At the r²SCAN level, Mg2TiH6 (#164) shows a density of 2.16 g/cm³, an energy above competing phases of 49 meV/atom, a cohesive energy of 2.77 eV/atom and a states at Fermi level of 0.12 per eV per atom.

At the r²SCAN level, Zn2SnSiAs4 (#82) shows a density of 5.14 g/cm³, an energy above competing phases of 7 meV/atom and a cohesive energy of 3.06 eV/atom.

At the r²SCAN level, Ag6Cd3Sb4Se9S3 (#146) shows a density of 6.11 g/cm³, an energy above competing phases of 73 meV/atom and a cohesive energy of 2.78 eV/atom.

According to r2SCAN+rVV10, Cu2CdPtO4 (C2/m) has a density of 7.82 g/cm³, an energy above competing phases of 101 meV/atom and a cohesive energy of 4.18 eV/atom.